Computed values

Compound  Symmetry  Case  Functional  Remark  Result  observed
Cs2KHgInTeS3  P21/c  -  r²SCAN  -  ρ_calc 4.29 g cm⁻³; signed distance to the hull of all other phases (positive above) 41 meV per atom; cohesive energy of the solid 2.84 eV per atom  -
rhombohedral ordered Hg0.5Cd0.5O  R-3m  -  HSE  -  magnetic moment 0.0 Bohr magnetons per atom  -
hexagonal W2B2C  P6_3/mmc  rich: C  r²SCAN  -  γ (most stable face and termination, C-rich limit) 3.51 J/m²; C-rich-limit work function ϕ of the energetically favoured termination of the easiest-to-form face 4.76 eV  -
alpha-Na2S2  P-62m  (10-10) surface  r2SCAN+rVV10  -  specific surface energy 0.6 J/m²  -
monoclinic InSe2  C2/m  -  HSE  -  theoretical bandgap energy 0.9 eV  -
monoclinic Sr4ON  P2/m  (001) surface  r²SCAN  on (001), next to Sr  NH3 dissociation barrier relative to the adsorbed molecule at the r2SCAN level 0.61 eV; NH3 dissociation TS energy (r2SCAN) -0.19 eV; final-state energy for NH3 dissociation onto adjacent sites (r2SCAN) -2.25 eV  -
trigonal NiW4S8  P-3m1  -  HSE  -  theoretical minimum direct energy gap 1.65 eV; theoretical fundamental gap including spin–orbit effects 0.56 eV  -
RbAlGeO4  P31c  (10-10) surface  r²SCAN  may be polar  specific surface energy 1.5 J/m²  -
triclinic (SF6)(F2)  P-1  (010) surface  r2SCAN+rVV10  -  ionization energy 9.5 eV  -
tetragonal Sc2MgCo2  P4/mbm  -  r²SCAN  -  magnetic moment 0.3 Bohr magnetons per atom  -
trigonal Sc2WO6  P321  (10-11) surface  r²SCAN  may be polar  specific surface energy 1.6 J/m²  -
tetragonal CdAl2SnAs4  I-4  (121) surface  r²SCAN  -  specific surface energy 0.7 J/m²  -
La3Mg3Ni2Al  P-62m  -  GGA-PBEsol  -  mean atomic volume 23 A^3/atom  -
orthorhombic CoMoTeO6  P2_12_12  -  r2SCAN+U+rVV10  -  formation energy -1.5 eV per atom  -
orthorhombic ScGe2  Cmcm  (061) surface  r²SCAN  -  specific surface energy 1.0 J/m²  -
tetragonal FeNi5Rh2  I4/mmm  -  r²SCAN  -  maximum on-site magnetic moment 3.26 Bohr magnetons; saturation magnetization 1.13 T; magnitude of the spin polarization at the Fermi level 68 %; energy change from FM to the most stable non-FM ordering 56 meV per magnetic atom  -
orthorhombic CaVO3  Pnma  -  r²SCAN  -  ρ_calc 4.33 g cm⁻³; signed distance to the hull of all other phases (positive above) -15 meV per atom; cohesive energy of the solid 6.08 eV per atom; DOS at the Fermi level 0.31 per eV per atom  density = 4.291 g/cm³ (perovskite type, X-ray cell volume)
rhombohedral ordered ThTe0.5Se0.5  R-3m  -  r2SCAN+rVV10  -  mean atomic volume 29 A^3/atom  -
tetragonal Tl2La4O4Te3  I4/mmm  -  r²SCAN  -  magnetic moment 0.0 Bohr magnetons per atom  -
tetragonal K8Hg2In5VTe16  I-4m2  -  r2SCAN+rVV10  -  modulus of rigidity 13 GPa; elastic modulus (E) 33 GPa  -
wurtzite MgTe  -  -  HSE  -  theoretical minimum direct energy gap 3.36 eV; theoretical fundamental gap including spin–orbit effects 3.08 eV  band gap = 3.49 eV (β, wurtzite, direct)
cubic Cs2Sn2Te3  I2_13  -  r2SCAN+rVV10  -  formation energy -0.6 eV per atom  -
monoclinic Dy5Os2O12  C2/m  -  r²SCAN  4f moments left out  maximum on-site magnetic moment 0.71 Bohr magnetons; saturation magnetization 0.00 T; energy change from FM to the most stable non-FM ordering -26 meV per magnetic atom  -
orthorhombic RbHgF3  Pnma  -  HSE  -  theoretical bandgap energy 3.9 eV  -
TaNb2MoIr2Pt6  Pmm2  (113) surface  r²SCAN  -  specific surface energy 2.5 J/m²  -
orthorhombic BaTiO3  Cmcm  -  r²SCAN  -  theoretical bandgap energy 4.0 eV  BaTiO3 (perovskite, P4mm): band gap = 3.3 eV (approximate)
L12 VCo3  -  -  r²SCAN  -  magnetic moment 0.5 Bohr magnetons per atom  -
NiAs-type IrSn  P63/mmc  -  r²SCAN  -  incompressibility 173 GPa  -
Y3Si2  P63mc  -  r²SCAN  -  incompressibility 72 GPa  -
tetragonal Mg24HgZn7O32  P4/mmm  -  HSE  -  theoretical fundamental gap including spin–orbit effects 3.68 eV  -
monoclinic TaN  Pm  -  r²SCAN  -  formation energy -1.3 eV per atom  TaN (phase not stated): formation enthalpy = -250.8 kJ/mol (298.15 K)
rhombohedral Bi4AuTe3  R-3m  -  r2SCAN+D4  -  modulus of rigidity 16 GPa; elastic modulus (E) 42 GPa  -